Relaxed structures from a DFT study of Mn on Ga's site in GaAl7N8 (Cm)

They can include metastable forms and reference structures, such as a clean host or a free molecule. Learned potentials proposed many of the starting structures, and made any amorphous part.

A periodic cell (Al28Ga3MnN32, charge -3, net moment 3 μB), relaxed in HSE06 with forces of up to 0.13 eV/Å left:
64
Lattice="-5.0094 -6.2314 -5.3961 5.0094 -6.2314 5.3961 -5.0098 -6.2314 5.3975" pbc="T T T"
Al -4.985 -7.781 -2.718
Al -7.497 -9.351 -1.818
Al -2.493 -9.35 -1.799
N -4.379 -9.337 -1.816
N -4.422 -6.232 -1.764
Al -2.522 -6.232 -1.788
Al -2.5 -3.124 -1.804
N -6.829 -12.463 0.014
N -6.955 -9.362 -0.026
Ga -5.019 -9.325 0.012
N -1.951 -9.321 0.015
N -1.976 -6.225 0.015
Ga -0.021 -6.243 -0.011
N -1.929 -3.125 0.01
N -2.215 -12.459 0.09
Al -7.511 -10.922 0.906
N -4.425 -10.894 0.944
Al -2.522 -10.885 0.921
Al -2.532 -7.781 0.94
N 0.582 -7.847 0.853
Al -2.532 -4.669 0.936
N 0.597 -4.641 0.866
N 0.678 -10.827 1.001
N -4.431 -7.763 0.952
N 0.65 -1.631 0.965
N -6.903 -14.006 2.718
Al -5.006 -14.015 2.704
N -1.878 -14.021 2.711
N -6.896 -10.924 2.726
Al -5.007 -10.89 2.711
N -1.89 -10.891 2.716
Al 0.02 -10.907 2.693
N -1.814 -7.823 2.686
Al 0.07 -7.814 2.667
Al 0.073 -4.66 2.675
N -1.809 -4.633 2.68
Al -5.046 -7.713 2.824
N -4.106 -6.227 3.345
N -4.368 -15.529 3.566
N -4.383 -12.453 3.551
Al -2.482 -12.46 3.582
N -4.398 -9.355 3.588
N 0.625 -9.357 3.593
Al -2.502 -9.328 3.585
Al -2.337 -6.226 3.578
N 0.615 -6.237 3.557
Al 2.623 -6.25 3.641
Al -5.036 -15.719 5.347
N -1.918 -12.467 5.388
Al -0.002 -12.457 5.447
Ga -0.015 -9.36 5.416
Al -5.016 -9.273 5.384
N -1.955 -9.335 5.38
Al 0.115 -6.228 5.393
Al -2.545 -14.049 6.261
Al -2.525 -10.895 6.27
Al -2.518 -7.768 6.294
N 0.588 -7.787 6.336
Al 2.489 -7.799 6.321
N 0.582 -10.919 6.351
N -1.975 -14.071 8.028
N -1.958 -10.883 8.042
Al -0.024 -10.947 8.255
Mn -0.12 -12.411 10.517

A periodic cell (Al28Ga3MnN32, charge +4, net moment 2 μB), relaxed in HSE06 with forces of up to 0.15 eV/Å left:
64
Lattice="-5.0094 -6.2314 -5.3961 5.0094 -6.2314 5.3961 -5.0098 -6.2314 5.3975" pbc="T T T"
Al -5.025 -7.767 -2.641
N -4.397 -9.33 -1.854
Al -7.515 -9.355 -1.799
Al -2.499 -9.34 -1.815
N -4.411 -6.23 -1.783
Al -2.495 -6.23 -1.827
Al -2.499 -3.12 -1.815
N -6.871 -12.461 0.003
N -6.977 -9.355 0.006
Ga -4.998 -9.342 -0.01
N -1.906 -9.346 -0.008
N -1.974 -6.23 -0.001
N -1.906 -3.114 -0.008
N 0.547 -11.001 0.826
N 0.547 -1.458 0.826
Al -7.433 -10.928 0.896
N -4.365 -10.935 0.906
Al -2.493 -10.844 0.939
Al -2.489 -7.8 0.925
N 0.593 -7.835 0.915
N -4.399 -7.745 0.937
Al -2.489 -4.66 0.926
N 0.593 -4.625 0.915
N -6.919 -14.016 2.684
Al -5.003 -14.013 2.685
N -1.898 -14.017 2.706
N -6.92 -10.906 2.685
Al -5.003 -10.909 2.685
N -1.898 -10.906 2.706
Al -5.036 -7.838 2.69
N -1.908 -7.783 2.712
Al 0.008 -7.791 2.707
N -1.908 -4.676 2.712
Al 0.008 -4.669 2.707
Al -0.016 -10.924 2.755
N 0.612 -9.361 3.542
Al 2.51 -6.23 3.524
N -4.412 -15.574 3.587
N -4.412 -12.461 3.567
Al -2.496 -12.461 3.607
N -4.412 -9.348 3.587
Al -2.506 -9.336 3.597
Al -2.415 -6.23 3.619
N 0.624 -6.23 3.594
N -4.424 -6.23 3.73
Al -5.033 -15.546 5.346
Al -5.033 -9.377 5.346
Ga -4.974 -12.461 5.397
N -1.916 -12.461 5.4
Al -0.001 -12.461 5.409
N -1.968 -9.335 5.402
Ga 0.011 -9.348 5.386
Mn -5.001 -6.23 5.397
Al 0.039 -6.23 5.385
N 3.252 -6.23 5.385
Al -2.495 -14.018 6.294
Al -2.495 -10.904 6.295
N 0.611 -10.946 6.334
Al -2.423 -7.763 6.292
N 0.644 -7.757 6.302
Al 2.516 -7.846 6.336
N -1.904 -14.022 8.09
N -1.904 -10.9 8.091
Al -0.027 -10.854 8.087

A periodic cell (Al28Ga3MnN32, charge +3, net moment 1 μB), relaxed in DD-RSH-CAM with forces of up to 0.17 eV/Å left:
64
Lattice="-5.0094 -6.2314 -5.3961 5.0094 -6.2314 5.3961 -5.0098 -6.2314 5.3975" pbc="T T T"
Al -5.037 -7.777 -2.653
N -4.392 -9.332 -1.855
Al -2.517 -6.228 -1.876
Al -2.503 -9.337 -1.812
N -4.415 -6.228 -1.79
Al -2.504 -3.119 -1.812
N -6.965 -9.345 0.001
Ga -5.001 -9.345 -0.012
N -1.913 -9.342 -0.006
N -2.052 -6.228 -0.005
N -1.913 -3.114 -0.006
Al -7.45 -10.907 0.888
N -4.374 -10.937 0.907
Al -2.495 -10.865 0.924
N 0.598 -10.908 0.891
Al -2.51 -7.837 0.942
N 0.589 -7.837 0.921
N -4.395 -7.744 0.931
Al -2.51 -4.619 0.941
N 0.589 -4.619 0.921
N 0.597 -1.548 0.891
N -6.914 -14.017 2.68
Al -5.01 -14.014 2.681
N -1.906 -14.018 2.704
N -6.914 -10.902 2.68
Al -5.01 -10.905 2.681
N -1.907 -10.901 2.704
Al -0.028 -10.911 2.743
Al -5.035 -7.833 2.691
N -1.907 -7.79 2.714
Al -0.004 -7.792 2.713
N -1.907 -4.665 2.713
Al -0.004 -4.664 2.713
N 0.617 -9.355 3.54
Al 2.499 -6.228 3.537
N -4.423 -15.564 3.588
Al -2.518 -15.572 3.603
N -4.414 -12.46 3.555
Al -2.489 -12.46 3.589
N -4.423 -9.354 3.588
Al -2.519 -9.347 3.603
N -4.406 -6.227 3.607
Al -2.434 -6.228 3.602
N 0.608 -6.228 3.595
Al -5.044 -15.55 5.352
Ga -4.837 -12.459 5.397
N -1.932 -12.459 5.401
Al -0.015 -12.459 5.41
Al -5.044 -9.368 5.352
N -1.956 -9.342 5.398
Ga 0.008 -9.342 5.384
Mn -4.981 -6.228 5.394
N -1.895 -6.228 5.393
Al 0.021 -6.228 5.392
N 3.142 -6.228 5.39
Al -2.489 -14.028 6.303
Al -2.489 -10.891 6.303
N 0.615 -10.943 6.327
Al -2.44 -7.78 6.285
N 0.635 -7.751 6.303
Al 2.514 -7.823 6.32
N -1.904 -14.021 8.093
N -1.905 -10.898 8.093
Al -0.026 -10.853 8.086

A periodic cell (Al28Ga3MnN32, charge +2, net moment 2 μB), relaxed in DD-RSH-CAM:
64
Lattice="-5.0094 -6.2314 -5.3961 5.0094 -6.2314 5.3961 -5.0098 -6.2314 5.3975" pbc="T T T"
Al -5.031 -7.773 -2.645
N -4.386 -9.334 -1.853
Al -2.494 -9.335 -1.812
N -4.417 -6.229 -1.792
Al -2.506 -6.23 -1.801
Al -2.494 -3.124 -1.811
N -6.889 -12.461 0.001
N -6.965 -9.353 0.001
Ga -5.001 -9.342 -0.007
N -1.908 -9.334 -0.004
N -1.953 -6.23 -0.004
Ga -0.004 -6.23 -0.005
N -1.908 -3.126 -0.003
Al -7.444 -10.913 0.899
N -4.369 -10.939 0.907
Al -2.49 -10.852 0.929
N 0.594 -10.924 0.883
Al -2.504 -7.774 0.907
N 0.612 -7.836 0.921
N -4.399 -7.749 0.939
Al -2.504 -4.685 0.908
N 0.611 -4.624 0.922
N 0.593 -1.536 0.884
N -6.909 -14.011 2.687
Al -4.997 -14.002 2.692
N -1.899 -14.024 2.706
N -6.909 -10.911 2.689
Al -4.996 -10.921 2.692
N -1.898 -10.898 2.706
Al -5.033 -7.84 2.69
N -1.903 -7.786 2.705
Al 0.007 -7.797 2.699
N -1.904 -4.674 2.706
Al 0.007 -4.663 2.699
Al -0.021 -10.917 2.75
N 0.624 -9.358 3.543
Al 2.506 -6.23 3.534
N -4.418 -15.566 3.588
Al -2.511 -15.581 3.597
N -4.387 -12.461 3.559
Al -2.499 -12.461 3.604
N -4.418 -9.357 3.588
Al -2.512 -9.341 3.597
N -4.406 -6.229 3.626
Al -2.421 -6.231 3.603
N 0.615 -6.23 3.594
Al -5.034 -15.534 5.355
N -1.907 -12.461 5.402
Al -0.001 -12.462 5.412
Al -5.034 -9.388 5.355
N -1.955 -9.337 5.397
Ga 0.008 -9.349 5.389
Mn -4.988 -6.23 5.395
Al 0.032 -6.23 5.39
N 3.154 -6.23 5.395
Al -2.504 -14.02 6.293
Al -2.504 -10.902 6.292
N 0.61 -10.942 6.335
Al -2.435 -7.777 6.294
N 0.639 -7.752 6.304
Al 2.518 -7.839 6.325
N -1.901 -14.023 8.094
N -1.902 -10.9 8.094
Al -0.024 -10.85 8.085

A periodic cell (Al28Ga3MnN32, charge +1, net moment 3 μB), relaxed in DD-RSH-CAM:
64
Lattice="-5.0094 -6.2314 -5.3961 5.0094 -6.2314 5.3961 -5.0098 -6.2314 5.3975" pbc="T T T"
Al -5.022 -7.782 -2.652
N -4.382 -9.344 -1.844
Al -2.487 -9.345 -1.809
N -4.416 -6.23 -1.789
Al -2.509 -6.23 -1.8
Al -2.487 -3.115 -1.809
N -1.881 -12.461 0.011
N -6.972 -9.36 0.004
Ga -5.006 -9.353 -0.008
N -1.903 -9.346 -0.001
Al -5.003 -6.229 0.01
N -1.953 -6.23 -0.003
Ga -0.003 -6.23 -0.003
N -1.903 -3.113 -0.001
Al -7.48 -10.915 0.909
N -4.379 -10.944 0.916
Al -2.49 -10.872 0.93
N 0.588 -10.907 0.94
N -4.395 -7.767 0.906
Al -2.502 -7.785 0.901
N 0.616 -7.832 0.919
Al -2.501 -4.674 0.901
N 0.616 -4.628 0.919
N 0.588 -1.553 0.94
N -6.906 -14.012 2.697
Al -4.997 -14.012 2.7
N -1.901 -14.026 2.716
N -6.906 -10.91 2.697
Al -4.997 -10.911 2.7
N -1.901 -10.897 2.715
Al -0.012 -10.909 2.745
Al -5.008 -7.795 2.673
N -1.895 -7.791 2.697
Al 0.009 -7.793 2.699
N -1.894 -4.668 2.697
Al 0.01 -4.666 2.699
N -4.391 -6.23 3.506
N -4.418 -15.582 3.589
Al -2.513 -15.587 3.597
N -4.387 -12.461 3.561
Al -2.495 -12.461 3.607
N -4.419 -9.34 3.59
Al -2.514 -9.336 3.597
N 0.627 -9.347 3.552
Al -2.481 -6.229 3.571
N 0.618 -6.23 3.595
Al 2.522 -6.229 3.554
Al -5.021 -15.56 5.373
N -1.904 -12.461 5.404
Al -5.022 -9.363 5.374
N -1.963 -9.331 5.399
Ga 0.003 -9.338 5.388
Mn -4.965 -6.23 5.375
N -1.907 -6.23 5.387
Al 0.015 -6.23 5.39
Al -2.5 -14.022 6.296
Al -2.5 -10.901 6.296
N 0.614 -10.924 6.302
Al -2.47 -7.776 6.306
Al 2.519 -7.818 6.327
N 0.631 -7.748 6.312
N -1.896 -14.021 8.09
N -1.895 -10.901 8.089
Al 0.002 -10.896 8.07

A periodic cell (Al28Ga3MnN32, net moment 4 μB), relaxed in DD-RSH-CAM with forces of up to 0.11 eV/Å left:
64
Lattice="-5.0094 -6.2314 -5.3961 5.0094 -6.2314 5.3961 -5.0098 -6.2314 5.3975" pbc="T T T"
Al -5.005 -7.799 -2.684
N -4.38 -9.357 -1.832
Al -2.485 -9.345 -1.805
N -4.416 -6.229 -1.801
Al -2.512 -6.23 -1.808
Al -2.485 -3.114 -1.805
Al -5.013 -12.461 0.001
Ga -5.007 -9.355 -0.003
N -6.964 -9.349 -0.003
N -1.903 -9.34 -0.003
Al -5.003 -6.23 0.001
N -1.96 -6.23 -0.005
Ga -0.005 -6.23 -0.005
N -1.903 -3.121 -0.003
Al -7.52 -10.896 0.913
N -4.378 -10.945 0.919
Al -2.481 -10.885 0.914
N -4.392 -7.765 0.905
Al -2.5 -7.789 0.902
N 0.619 -7.807 0.914
Al -2.501 -4.671 0.903
N 0.619 -4.651 0.915
N 0.611 -10.814 0.951
N 0.603 -1.642 0.951
N -6.905 -14.014 2.7
Al -5 -14.016 2.698
N -1.898 -14.024 2.708
N -6.904 -10.908 2.701
Al -5 -10.906 2.698
N -1.897 -10.898 2.709
Al 0.006 -10.891 2.709
Al -5.002 -7.79 2.684
N -1.891 -7.791 2.698
Al 0.013 -7.787 2.694
N -1.892 -4.668 2.698
Al 0.012 -4.673 2.695
N -4.387 -6.228 3.488
N -4.413 -15.575 3.594
Al -2.509 -15.58 3.592
N -4.382 -12.461 3.555
Al -2.484 -12.461 3.599
N -4.413 -9.347 3.594
Al -2.509 -9.341 3.592
N 0.629 -9.335 3.565
Al -2.495 -6.229 3.576
N 0.608 -6.23 3.602
Al 2.514 -6.231 3.574
Al -5.004 -15.565 5.4
N -1.901 -12.46 5.399
Al -5.006 -9.359 5.399
N -1.956 -9.341 5.395
Ga 0.001 -9.336 5.393
Mn -5.001 -6.233 5.396
N -1.928 -6.23 5.395
N 3.1 -6.234 5.398
Al -2.498 -14.017 6.297
Al -2.499 -10.905 6.298
N 0.616 -10.926 6.301
Al -2.511 -7.794 6.309
Al 2.526 -7.809 6.31
N 0.63 -7.747 6.316
N -1.896 -14.019 8.091
N -1.896 -10.904 8.093
Al 0.007 -10.899 8.08

A periodic cell (Al28Ga3MnN32, charge -1, net moment 5 μB), relaxed in DD-RSH-CAM with forces of up to 0.13 eV/Å left:
64
Lattice="-5.0094 -6.2314 -5.3961 5.0094 -6.2314 5.3961 -5.0098 -6.2314 5.3975" pbc="T T T"
Al -4.993 -7.805 -2.699
N -4.377 -9.363 -1.825
Al -2.482 -9.35 -1.801
N -4.415 -6.23 -1.8
Al -2.513 -6.23 -1.804
Al -2.483 -3.11 -1.801
N -6.905 -12.461 0.001
Al -4.983 -12.461 0.002
Ga -5.013 -9.353 -0.003
N -6.959 -9.34 -0.009
N -1.902 -9.346 0.002
Al 0.014 -9.348 0.015
Al -5 -6.23 0
N -1.961 -6.229 0.001
N -1.903 -3.113 0.001
Al 0.014 -3.111 0.015
Al -7.509 -10.898 0.914
N -4.409 -10.926 0.936
Al -2.509 -10.908 0.9
N -4.392 -7.767 0.898
Al -2.501 -7.796 0.903
N 0.62 -7.801 0.909
Al -2.501 -4.663 0.904
N 0.619 -4.658 0.908
N 0.665 -10.767 0.983
N 0.664 -1.693 0.984
N -6.897 -14.014 2.717
Al -5.004 -14.023 2.709
N -1.896 -14.023 2.701
N -6.897 -10.909 2.717
Al -5.004 -10.9 2.708
N -1.896 -10.898 2.702
Al 0.016 -10.886 2.696
Al -4.994 -7.776 2.686
N -1.885 -7.802 2.692
Al 0.009 -7.791 2.688
N -1.885 -4.657 2.693
Al 0.009 -4.669 2.688
N -4.332 -6.229 3.425
N -4.412 -15.58 3.598
Al -2.508 -15.577 3.588
N -4.376 -12.461 3.555
Al -2.476 -12.461 3.59
N -4.412 -9.343 3.598
Al -2.508 -9.345 3.588
N 0.631 -9.329 3.572
Al -2.483 -6.23 3.579
N 0.575 -6.23 3.576
Al 2.485 -6.23 3.595
Ga -5.014 -12.461 5.39
N -1.9 -12.461 5.396
N -1.951 -9.351 5.387
Ga -0.005 -9.338 5.393
Mn -5.007 -6.23 5.39
N 2.919 -6.23 5.39
Al -2.498 -14.017 6.298
Al -2.499 -10.906 6.298
N 0.617 -10.924 6.294
Al -2.501 -7.793 6.31
N 0.599 -7.766 6.332
Al 2.5 -7.782 6.296
N -1.897 -14.015 8.091
N -1.897 -10.907 8.091
Al 0.015 -10.915 8.082

A periodic cell (Al28Ga3MnN32, charge -2, net moment 4 μB), relaxed in DD-RSH-CAM:
64
Lattice="-5.0094 -6.2314 -5.3961 5.0094 -6.2314 5.3961 -5.0098 -6.2314 5.3975" pbc="T T T"
Al -4.983 -7.784 -2.721
N -4.385 -9.352 -1.841
Al -2.491 -9.352 -1.804
Al -7.497 -9.333 -1.813
N -4.414 -6.23 -1.771
Al -2.513 -6.227 -1.792
Al -2.484 -3.115 -1.79
N -6.883 -12.46 0.004
N -6.939 -9.341 -0.012
Ga -5.001 -9.349 -0.017
N -1.95 -9.322 0.007
Ga -0.007 -6.255 -0.006
N -1.965 -6.223 0.01
N -1.905 -3.116 0.013
Al -7.482 -10.896 0.927
N -4.412 -10.923 0.932
Al -2.506 -10.91 0.884
N -4.405 -7.773 0.896
Al -2.512 -7.786 0.911
N 0.599 -7.847 0.882
Al -2.527 -4.665 0.924
N 0.602 -4.661 0.89
N 0.645 -1.653 0.957
N 0.725 -10.764 1.066
N -6.901 -14.006 2.711
Al -4.999 -14.003 2.7
N -1.875 -14.012 2.696
N -6.873 -10.91 2.734
Al -4.991 -10.903 2.711
N -1.889 -10.896 2.699
Al 0.029 -10.887 2.727
Al -4.99 -7.79 2.68
N -1.862 -7.814 2.686
Al 0.023 -7.817 2.67
N -1.869 -4.656 2.694
Al 0.02 -4.666 2.675
N -4.27 -6.294 3.393
N -4.356 -15.51 3.557
N -4.371 -12.453 3.556
Al -2.473 -12.461 3.584
N -4.409 -9.349 3.592
Al -2.504 -9.341 3.586
N 0.634 -9.331 3.606
Al -2.453 -6.242 3.577
N 0.572 -6.237 3.556
Al 2.485 -6.222 3.591
Mn -5.035 -18.549 5.308
Al -5.026 -15.718 5.341
N -1.907 -12.468 5.392
Al 0.006 -12.451 5.43
Ga -0.009 -9.352 5.427
Al -4.994 -9.326 5.41
N -1.956 -9.348 5.383
Al 0.047 -6.233 5.387
N 2.876 -6.25 5.392
Al -2.524 -14.034 6.289
Al -2.518 -10.905 6.281
Al -2.523 -7.783 6.297
N 0.59 -7.763 6.328
Al 2.493 -7.786 6.303
N 0.59 -10.924 6.355
N -1.901 -14.023 8.088
N -1.949 -10.902 8.059
Al -0.02 -10.925 8.242

A periodic cell (Al28Ga3MnN32, charge +4), relaxed in DD-RSH-CAM with forces of up to 0.10 eV/Å left:
64
Lattice="-5.0094 -6.2314 -5.3961 5.0094 -6.2314 5.3961 -5.0098 -6.2314 5.3975" pbc="T T T"
Al -5.046 -7.762 -2.603
N -4.394 -9.326 -1.859
Al -7.52 -9.358 -1.794
Al -2.507 -9.331 -1.817
N -4.411 -6.229 -1.787
Al -2.503 -6.229 -1.797
Al -2.507 -3.128 -1.816
N -6.849 -12.461 0.002
N -6.972 -9.363 0.002
Ga -5 -9.338 -0.01
N -1.905 -9.333 -0.008
N -1.949 -6.23 -0.006
Ga -0.005 -6.23 0
N -1.905 -3.126 -0.008
N 0.526 -11.079 0.792
N 0.527 -1.383 0.794
Al -7.383 -10.926 0.892
N -4.358 -10.937 0.904
Al -2.505 -7.761 0.911
N 0.612 -7.844 0.922
N -4.4 -7.749 0.947
Al -2.505 -4.699 0.911
N 0.612 -4.616 0.922
Al -2.504 -10.795 0.96
N -6.918 -14.011 2.683
Al -4.998 -13.991 2.69
N -1.896 -14.023 2.705
N -6.918 -10.911 2.682
Al -4.998 -10.932 2.691
N -1.896 -10.899 2.705
Al -5.051 -7.883 2.672
N -1.914 -7.78 2.712
Al 0.006 -7.803 2.692
N -1.914 -4.679 2.711
Al 0.006 -4.657 2.692
Al -0.037 -10.929 2.792
N 0.615 -9.365 3.537
Al 2.488 -6.23 3.467
N -4.412 -15.565 3.589
N -4.393 -12.462 3.564
Al -2.511 -12.461 3.61
N -4.413 -9.357 3.589
Al -2.511 -9.333 3.602
Al -2.351 -6.229 3.619
N 0.622 -6.23 3.589
N -4.475 -6.229 3.812
Al -5.047 -15.499 5.331
Al -5.048 -9.424 5.331
N -1.912 -12.461 5.401
Al -0.01 -12.461 5.427
Ga 0.009 -9.352 5.387
N -1.963 -9.328 5.398
Al 0.064 -6.23 5.387
N 3.326 -6.229 5.391
Mn 5.002 -6.232 5.396
Al -2.507 -14.023 6.283
Al -2.507 -10.9 6.283
N 0.61 -10.942 6.342
Al -2.373 -7.765 6.288
N 0.652 -7.754 6.3
Al 2.506 -7.895 6.356
N -1.899 -14.025 8.097
N -1.899 -10.898 8.097
Al -0.041 -10.807 8.067

A periodic cell (Al28Ga3MnN32, charge +4), relaxed in DD-RSH-CAM with forces of up to 0.11 eV/Å left:
64
Lattice="-5.0094 -6.2314 -5.3961 5.0094 -6.2314 5.3961 -5.0098 -6.2314 5.3975" pbc="T T T"
Al -5.037 -7.763 -2.652
N -4.406 -9.333 -1.855
Al -2.485 -9.335 -1.819
N -4.415 -6.23 -1.789
Al -2.508 -6.23 -1.792
Al -2.485 -3.125 -1.819
N -7.076 -9.35 -0.002
Ga -4.806 -9.338 -0.005
N -1.934 -9.338 -0.002
Al -0.041 -9.31 -0.042
N -1.943 -6.23 0.004
N -1.934 -3.122 -0.002
Al -0.04 -3.149 -0.042
Al -7.463 -10.956 0.932
N -4.389 -10.943 0.914
Al -2.478 -10.875 0.928
N 0.599 -10.904 0.889
Al -2.485 -7.768 0.911
N 0.624 -7.845 0.914
N -4.409 -7.747 0.94
Al -2.485 -4.692 0.911
N 0.624 -4.614 0.914
N 0.599 -1.555 0.889
N -6.912 -14.011 2.698
Al -5.005 -14 2.704
N -1.902 -14.02 2.699
N -6.912 -10.911 2.699
Al -5.005 -10.923 2.704
N -1.902 -10.902 2.699
Al -0.027 -10.928 2.744
Al -5.038 -7.833 2.701
N -1.901 -7.783 2.697
Al 0.005 -7.789 2.696
N -1.901 -4.677 2.697
Al 0.005 -4.671 2.696
Al -2.521 -15.581 3.532
N 0.604 -9.357 3.541
Al -2.521 -9.341 3.532
N -4.418 -15.568 3.593
N -4.386 -12.461 3.557
Al -2.501 -12.461 3.598
N -4.418 -9.354 3.593
N -4.396 -6.23 3.602
Al -2.426 -6.23 3.597
N 0.611 -6.23 3.59
Al 2.503 -6.23 3.555
Ga -4.999 -12.461 5.378
N -1.901 -12.461 5.396
Al -0.007 -12.461 5.399
Ga 0.202 -9.353 5.391
N -2.066 -9.341 5.394
Mn -4.974 -6.23 5.389
N -1.891 -6.23 5.394
Al 0.016 -6.23 5.376
N 3.146 -6.23 5.395
Al -2.495 -13.968 6.327
Al -2.495 -10.954 6.327
N 0.6 -10.944 6.337
Al 2.531 -7.816 6.324
Al -2.453 -7.735 6.328
N 0.62 -7.748 6.31
N -1.905 -14.02 8.106
N -1.905 -10.902 8.106
Al -0.029 -10.858 8.097

A periodic cell (Al28Ga3MnN32, charge -4, net moment 2 μB), relaxed in DD-RSH-CAM:
64
Lattice="-5.0094 -6.2314 -5.3961 5.0094 -6.2314 5.3961 -5.0098 -6.2314 5.3975" pbc="T T T"
Al -4.983 -7.777 -2.698
Al -7.501 -9.363 -1.827
N -4.396 -9.32 -1.791
Al -2.512 -9.322 -1.796
Al -2.524 -6.23 -1.775
Al -2.512 -3.137 -1.795
N -4.426 -6.229 -1.74
N -6.786 -12.461 0.029
N -2.245 -12.461 0.049
N -6.957 -9.369 -0.032
Ga -5.02 -9.316 0.036
N -1.966 -9.311 0.019
N -1.981 -6.23 0.024
Ga -0.022 -6.23 -0.011
N -1.966 -3.148 0.019
N 0.576 -7.854 0.834
N 0.576 -4.605 0.835
Al -7.499 -10.928 0.913
N -4.418 -10.899 0.943
Al -2.52 -10.889 0.902
N 0.699 -10.83 1.021
N -4.432 -7.753 0.973
Al -2.537 -7.777 0.956
Al -2.538 -4.683 0.956
N 0.699 -1.63 1.021
N -6.887 -13.99 2.736
Al -4.996 -14.027 2.71
N -1.879 -14.019 2.701
N -6.887 -10.933 2.736
Al -4.996 -10.896 2.71
N -1.879 -10.903 2.701
Al 0.027 -10.913 2.698
N -1.784 -7.828 2.682
Al 0.092 -7.827 2.653
N -1.784 -4.631 2.682
Al 0.092 -4.633 2.654
Al -5.077 -7.672 2.874
N -4.025 -6.23 3.394
N -4.378 -12.461 3.546
N 0.608 -6.23 3.533
N -4.364 -15.547 3.553
Al -2.484 -12.461 3.576
N -4.364 -9.375 3.552
N 0.614 -9.371 3.605
Al -2.491 -9.328 3.57
Al -2.278 -6.23 3.592
Al 2.635 -6.23 3.571
Al -5.043 -15.754 5.33
Al -5.043 -9.168 5.329
N -1.938 -12.461 5.387
Ga -0.01 -9.375 5.432
N -1.948 -9.322 5.364
Al 0.147 -6.229 5.389
Al -0.023 -12.462 5.48
Al -2.557 -14.062 6.251
Al -2.558 -10.86 6.252
Al -2.49 -7.763 6.31
N 0.59 -7.792 6.339
Al 2.489 -7.802 6.298
N 0.577 -10.938 6.369
N -2.034 -14.114 8.013
N -2.034 -10.808 8.013
Al -0.068 -11.019 8.27
Mn -0.152 -12.461 10.504

A periodic cell (Al28Ga3MnN32, charge -3, net moment 3 μB), relaxed in DD-RSH-CAM with forces of up to 0.16 eV/Å left:
64
Lattice="-5.0094 -6.2314 -5.3961 5.0094 -6.2314 5.3961 -5.0098 -6.2314 5.3975" pbc="T T T"
Al -4.971 -7.784 -2.694
Al -2.491 -9.353 -1.795
Al -7.492 -9.34 -1.819
N -4.38 -9.347 -1.81
Al -2.513 -6.23 -1.78
Al -2.492 -3.106 -1.792
N -4.411 -6.229 -1.749
N -6.85 -12.461 0.007
N -2.203 -12.464 0.024
N -6.95 -9.352 -0.019
Ga -5.01 -9.332 0.018
N -1.952 -9.321 0.019
N -1.975 -6.229 0.021
Ga -0.014 -6.23 -0.007
N -1.955 -3.138 0.02
Al -7.5 -10.912 0.915
N -4.419 -10.917 0.935
Al -2.514 -10.899 0.899
Al -2.538 -7.784 0.938
N 0.586 -7.846 0.859
Al -2.538 -4.675 0.939
N 0.584 -4.616 0.858
N 0.699 -10.81 1.02
N -4.43 -7.769 0.951
N 0.699 -1.65 1.022
N -6.883 -14.008 2.732
Al -4.992 -14.012 2.706
N -1.869 -14.014 2.696
N -6.883 -10.913 2.732
Al -4.991 -10.909 2.704
N -1.869 -10.908 2.696
Al 0.038 -10.907 2.702
N -1.834 -7.82 2.689
Al 0.044 -7.816 2.657
N -1.834 -4.64 2.691
Al 0.043 -4.643 2.657
Al -5.033 -7.765 2.842
N -4.174 -6.236 3.344
N 0.579 -6.23 3.54
N -4.355 -15.521 3.563
N -4.372 -12.46 3.552
Al -2.474 -12.462 3.579
N -4.355 -9.4 3.56
Al -2.483 -9.351 3.577
N 0.629 -9.344 3.588
Al -2.392 -6.23 3.574
Al 2.511 -6.228 3.596
Al -5.033 -15.725 5.341
Al -5.033 -9.198 5.342
N -1.921 -12.461 5.386
Ga -0.003 -9.36 5.417
N -1.943 -9.339 5.375
Al 0.088 -6.229 5.384
Al -0.004 -12.46 5.459
Al -2.538 -14.037 6.265
Al -2.541 -10.884 6.264
Al -2.491 -7.778 6.311
N 0.586 -7.775 6.331
Al 2.491 -7.793 6.298
N 0.577 -10.923 6.355
N -1.962 -14.028 8.046
N -1.968 -10.892 8.043
Al -0.028 -10.927 8.243
Mn -0.072 -12.459 10.606

A periodic cell (Al28Ga3MnN32, charge +4, net moment 2 μB), relaxed in DD-RSH-CAM with forces of up to 0.11 eV/Å left:
64
Lattice="-5.0094 -6.2314 -5.3961 5.0094 -6.2314 5.3961 -5.0098 -6.2314 5.3975" pbc="T T T"
Al -5.038 -7.763 -2.652
N -4.402 -9.333 -1.856
Al -2.481 -9.337 -1.822
N -4.416 -6.23 -1.791
Al -2.508 -6.23 -1.793
Al -2.483 -3.122 -1.822
N -1.864 -12.459 0.002
N -7.089 -9.351 -0.005
Ga -4.784 -9.335 -0.005
N -1.935 -9.336 -0.004
Al -0.04 -9.309 -0.039
N -1.944 -6.229 0.001
N -1.935 -3.123 -0.005
Al -0.04 -3.149 -0.042
Al -7.468 -10.959 0.931
N -4.39 -10.943 0.911
Al -2.476 -10.873 0.926
N 0.591 -10.912 0.889
Al -2.48 -7.765 0.911
N 0.623 -7.841 0.916
N -4.404 -7.742 0.941
Al -2.482 -4.692 0.909
N 0.626 -4.614 0.916
N 0.593 -1.551 0.889
N -6.911 -14.013 2.699
Al -5.003 -14 2.706
N -1.903 -14.015 2.697
N -6.913 -10.909 2.697
Al -5.005 -10.922 2.704
N -1.904 -10.907 2.698
Al -0.029 -10.928 2.744
Al -5.036 -7.832 2.701
N -1.9 -7.781 2.699
Al 0.005 -7.785 2.697
N -1.899 -4.679 2.697
Al 0.006 -4.674 2.697
Al -2.517 -15.578 3.524
N 0.606 -9.357 3.541
Al -2.521 -9.344 3.527
N -4.416 -15.569 3.596
N -4.389 -12.461 3.557
Al -2.504 -12.461 3.602
N -4.419 -9.354 3.593
N -4.404 -6.23 3.612
Al -2.432 -6.23 3.599
N 0.613 -6.229 3.595
Al 2.505 -6.23 3.558
Ga -5.003 -12.462 5.379
N -1.902 -12.462 5.398
Al -0.007 -12.461 5.395
Ga 0.218 -9.355 5.392
N -2.077 -9.341 5.391
Mn -4.982 -6.23 5.391
N -1.894 -6.231 5.394
Al 0.012 -6.23 5.377
Al -2.5 -13.968 6.328
Al -2.496 -10.955 6.328
N 0.604 -10.948 6.337
Al 2.531 -7.818 6.322
Al -2.456 -7.735 6.328
N 0.619 -7.748 6.309
N -1.901 -14.018 8.105
N -1.899 -10.904 8.106
Al -0.025 -10.859 8.099
